DFT results

marcasite-type RuTe2 (Pnnm) | r2SCAN+rVV10 | magnetic moment: 0.00 μB/atom
KNi2F6 (Fm-3m) | r2SCAN meta-GGA | magnetic moment: 0.33 μB/atom
HfMn6Ge6 (Immm, No. 71) | r2SCAN meta-GGA | magnetic moment: 1.04 μB/atom
GdPd2Hg (Fm-3m, No. 225) | r2SCAN meta-GGA (remark: the magnetic order is undecided) | magnetic moment: 0.00 μB/atom
CrMoBr6 (P42/m) | r2SCAN+U+rVV10 | magnetic moment: 0.00 μB/atom
HgAu2SnSe4 (I222, No. 23) | r2SCAN+rVV10 | magnetic moment: 0.00 μB/atom
Be4Br3F5 (P1, No. 1) | HSE06 hybrid DFT | magnetic moment: 0.00 μB/atom
Gd2S3-type Sc2O3 (Pnma, No. 62) | DFT (PBE) | magnetic moment: 0.00 μB/atom
Mg2PN3 (Cmc21, No. 36) | DFT (PBE) | magnetic moment: 0.00 μB/atom
RbMgZrF7 (P21/m, No. 11) | r2SCAN meta-GGA | magnetic moment: 0.00 μB/atom
Cs4Na2Se3 (C2/m, No. 12) | DFT (PBE) | magnetic moment: 0.00 μB/atom
NbIn4S2 (P3m1, No. 156) | r2SCAN meta-GGA | magnetic moment: 0.00 μB/atom
Ti2CuSi (Cmcm, No. 63) | r2SCAN meta-GGA | magnetic moment: 0.00 μB/atom
RaAg2Hg2S4 (I4/mcm, No. 140) | r2SCAN+rVV10 | magnetic moment: 0.00 μB/atom
Cs2LiAlP2 (P-4m2, No. 115) | r2SCAN+rVV10 | magnetic moment: 0.00 μB/atom
LaWO4Br (P-1) | r2SCAN meta-GGA | magnetic moment: 0.00 μB/atom
Ba2Ni3F12 (P-1) | r2SCAN+U (remark: the magnetic order is undecided) | magnetic moment: 0.24 μB/atom
Sc2NbC2 (P-3m1, No. 164) | r2SCAN meta-GGA | magnetic moment: 0.00 μB/atom
NbCl4 (C2/m) | r2SCAN+rVV10 | magnetic moment: 0.00 μB/atom
MgH2 (Fd-3m, No. 227) | r2SCAN meta-GGA | magnetic moment: 0.00 μB/atom
Zr2AsTe (P63/mmc, No. 194) | r2SCAN meta-GGA | magnetic moment: 0.00 μB/atom
Cu2AlS2Cl (I-4m2, No. 119) | r2SCAN+rVV10 | magnetic moment: 0.00 μB/atom
ZnPtF6 (R-3, No. 148) | r2SCAN meta-GGA | magnetic moment: 0.00 μB/atom
K2BaSn4 (I41md, No. 109) | DFT (PBE) | magnetic moment: 0.00 μB/atom
LiAuF6 (R-3, No. 148) | r2SCAN meta-GGA | magnetic moment: 0.00 μB/atom
LaPtPb (P63/mmc, No. 194) | r2SCAN meta-GGA | magnetic moment: 0.00 μB/atom
Cs2LiCoCl6 (P-3m1, No. 164) | r2SCAN meta-GGA | magnetic moment: 0.00 μB/atom
NaFeF6 (P42nm) | r2SCAN+U (remark: the magnetic order is undecided) | magnetic moment: 0.38 μB/atom
NaGd2CuS4 (Cmcm, No. 63) | DFT (PBE) | magnetic moment: 0.00 μB/atom
FeF2 (C2/m, No. 12) | r2SCAN+U | magnetic moment: 0.27 μB/atom [measured: FeF2 (amorphous): saturation moment per atom 1.3 μB (film, approximate; saturated at high field, below 21 K, magnetization)]
ordered Tl2Te0.25Se0.75 (P-4, No. 81) | DFT (PBE) | magnetic moment: 0.00 μB/atom
MgIO4(IO3) (C2, No. 5) | r2SCAN meta-GGA | magnetic moment: 0.00 μB/atom